Simulation summary

Task: estimate the TASK on r2SCAN geometries result for Pb-doped In2O3 (Ia-3, 9.5×10²⁰ cm⁻³, 3.12% of In sites substituted) (neutral dopant in a periodic supercell, site coordinated by 6 O, undoped r2SCAN lattice parameters, site symmetry 2, without SOC) (remark: not checked against measurements; another form is close in energy, and other methods may prefer it; its carriers are neither clearly free nor bound).
Answer: theoretical average energy of the spin-majority Pb s gap state, referenced to the valence-band maximum 2.61 eV, theoretical onset of the majority-spin Pb s-derived gap state above the VBM 2.45 eV, theoretical upper edge of the majority-spin Pb s in-gap level relative to the VBM 2.69 eV, occupancy of the majority-spin in-gap Pb s level 93 % and Pb-projected weight of the majority-spin Pb s level within the bandgap 34 %